Compound, Space group, Case, Method, Remark, Result
an extra Ru atom in hydrogenated amorphous silicon carbide (SiC:H) with 42% H, -, "charge 0, mean over cells' lowest sites", DD-PBE0 on r2SCAN geometries, not checked against measurements; the glass is a bond-switching model, solution energy (against a free Ru atom) -4.55 eV
HfB2 (hafnium diboride), "P6/mmm, hexagonal", "Ru_B, rich conditions defined by equilibrium with the elemental solids or by vacancy formation energies falling to zero, other intermetallic or compound phases disregarded", optB86b-vdW on r2SCAN geometries, not checked against measurements; may not be converged with the cell's size, "solution energy (Hf-rich, Ru from bulk Ru) 4.54 eV; solution energy (B-rich, Ru from bulk Ru) 6.10 eV"
the gas-phase dissociative ionization e⁻ + TiH(NHMe)3 → TiH(NHMe)2⁺ + NHMe + 2 e⁻, -, -, PBE0-D3(BJ)//ωB97X-D3(BJ), not checked against measurements, thermochemical threshold energy at 0 K 9.99 eV
HI_ads → H_ads + I_ads on the (0001) surface of cobalt, -, -, harmonic transition-state theory on RPBE//rev-vdW-DF2, no saddle was found on the path, "log10 of the forward rate constant in s⁻¹ (200 °C) 13.0; log10 of the forward rate constant in s⁻¹ (300 °C) 13.1; log10 of the forward rate constant in s⁻¹ (400 °C) 13.1; log10 of the backward rate constant in s⁻¹ (300 °C, per site at unit coverages) -3.5; log10 of the reaction probability per collision from the gas (300 °C) -2.5"
heavily doped SiGe (F-43m) with 0.926% substitution of Ge by Sb ([Sb] = 2.2×10²⁰ cm⁻³), -, "atomically ordered alloy, neutral dopants on a regular lattice, r2SCAN cell of the dopant-free crystal, SOC off", LAK on r2SCAN geometries, not checked against measurements, Fermi level above the conduction band edge (undoped host with as many electrons in rigid bands) 0.103 eV; density of states at the Fermi level (undoped host with as many electrons in rigid bands) 3.3e+21 per eV per cm³
clean W(110) surface, -, "reaction MoCl5 → MoCl4* + Cl* at a full inhibitor layer of 1-hexene (bound by BuCHCH2 → C6H11* + ½ H2; 3.4 per nm²), less one molecule per cell,, at a gas pressure of 10 Pa, in a 1.48 nm² simulation cell", transition-state theory on rev-vdW-DF2//r2SCAN+rVV10, "not checked against measurements; an unconfirmed saddle; the inhibitors move aside, over an unknown barrier; with estimated vibrations", "Arrhenius activation energy of the reaction from the adsorbed state (400 °C) 0.16 eV; log10 of the rate constant of the reaction from the adsorbed state in s⁻¹ (400 °C) 12.0; log10 of the reverse rate constant in s⁻¹ (400 °C) 11.2; log10 of the forward rate per site in s⁻¹, ignoring the reverse reaction (400 °C) 4.1"
InGaZnO4 (IGZO), "P2/m, monoclinic", "v_Ga, Ga and Zn ordered in rows, charge -2, spin 1/2, about Cs symmetry, nucleus: In with 6 O at 2.09 to 2.25 Å, 4.81 Å from the atom with the most spin, mean of 2 alike", r2SCAN on HSE06 geometries, "this charge is never the stable one; a lower, rearranged state exists; the state is in doubt; the isotropic part lacks core polarization", isotropic ¹¹⁵In hyperfine coupling a -22.5 MHz; axial ¹¹⁵In hyperfine coupling b (A∥ = a + 2b) 0.59 MHz
the reaction (CH3)2NNH2* → N(CH3)2* + NH2* on Ir(111) precovered with 9.7 F per nm², -, 1.03 nm² cell, optB88-vdW//rev-vdW-DF2, not checked against measurements, reaction energy (each species adsorbed separately) -0.35 eV
"In-substituted Si3Ge (P-4m2, 12.5% of the Ge sublattice, dopant concentration 1.5×10²¹ cm⁻³)", -, "atomically ordered alloy, neutral dopants on a regular lattice, r2SCAN cell of the dopant-free crystal, SOC off", r2SCAN meta-GGA, the same calculation in HSE06 missed its lab check, optical effective mass (undoped host with as many holes in rigid bands) 0.373 m_e; unscreened plasma energy (undoped host with as many holes in rigid bands) 2.36 eV
(101)-oriented α-cristobalite SiO2 with a single-silanol surface concentration of 4.9 × 10¹⁴ cm⁻², -, "Cl atom (in Cl4Ta; bonded to Ta) of the adsorbed product of the step O-H* + TaCl5 → O-TaCl4* + HCl, θ = 0.61 nm⁻²", PBEsol ΔSCF on r2SCAN+rVV10 geometries, "its lab check passed, but had no case like this; the product may have lower forms", "core-level Cl 2p3/2 binding energy (from the vacuum level of the adsorbate-free surface, calibrated to one measured line) 205.34 eV"
GaN, P63mc, "interstitial H at the inversion domain boundary of the type IDB* on (10-10), charge +1", r2SCAN meta-GGA, not checked against measurements, "segregation energy (on the lowest site in the fault, negative if bound) -0.547 eV"
gas-phase protolysis Rh(C2H4)2(acac) + CH3OH → Rh(C2H4)2(CH3O) + Hacac, -, "Hacac: acetylacetone (enol), acac: acetylacetonate", ωB97X-D3(BJ), -, reaction entropy at 298 K and 1 bar 36.0 J/(mol K); zero-point contribution to the reaction enthalpy -5.4 kJ/mol
zincite (zinc oxide), -, "Sb_Zn, +1 charge state, 1 × 10²⁰ defects per cm³, excluding phonon scattering by free carriers", r2SCAN + T-matrix and Boltzmann transport, this method missed its lab check on dopants that give free carriers; the defect's scattering is probably a little low, mean phonon-defect scattering rate from the force-constant change alone (1.5 THz) 99 ns⁻¹; mean phonon-defect scattering rate from the force-constant change alone (2 THz) 160 ns⁻¹; mean phonon-defect scattering rate from the force-constant change alone (3 THz) 53 ns⁻¹; mean phonon-defect scattering rate from the force-constant change alone (4 THz) 45 ns⁻¹
β-Ga2O3 (C2/m) with Ge on 8.33% of the Ga sites (3.2×10²¹ cm⁻³), -, "periodic array of neutral dopants, site beside 4 O, at the undoped r2SCAN lattice, site symmetry m, no spin-orbit coupling", LAK on r2SCAN geometries, "the same calculation in HSE06 missed its lab check; another form is close in energy, and other methods may prefer it", calculated change in the band gap (undoped host with as many electrons in jellium) -0.023 eV; rise of the absorption edge (undoped host with as many electrons in jellium) 1.880 eV; optical effective mass (undoped host with as many electrons in jellium) 0.585 m_e; unscreened plasma energy (undoped host with as many electrons in jellium) 2.73 eV
adsorbate-free Si(100) with buckled Si-Si dimers in a p(2×2) arrangement, -, "C atom (in C5H7O; bonded to O and 2 C) of reacted acetylacetone (enol) (split into C5H7O (on Si) and OH (on Si)), θ = 0.85 nm⁻²", r2SCAN+rVV10, other products may be lower, bond length C-O 1.28 Å; shortest bond length C-C 1.42 Å; longest bond length C-C 1.49 Å; height above the adsorbate-free surface's top heavy atom 2.0 Å
non-crystalline TiO2 with 4.1 surface OH groups per square nanometer, -, "reaction O-H* + Ru(EtCp)2 → O-Ru(EtCp)* + EtCpH (Ru(EtCp)2 = bis(ethylcyclopentadienyl)ruthenium) at a full inhibitor layer of 3-hexyne (bound by hexyne + H* → C6H11*; 2.7 per nm²), less one molecule per cell,, at a gas pressure of 10 Pa, in a 1.46 nm² simulation cell", transition-state theory on rev-vdW-DF2//r2SCAN+rVV10, not checked against measurements; an unconfirmed saddle; one patch of a glass that a learned potential made; with estimated vibrations, Arrhenius activation energy of the reaction from the adsorbed state (250 °C) 2.16 eV; log10 of the rate constant of the reaction from the adsorbed state in s⁻¹ (250 °C) -8.1; log10 of the reverse rate constant in s⁻¹ (250 °C) 2.5; log10 of the reaction probability per collision (250 °C) -18.3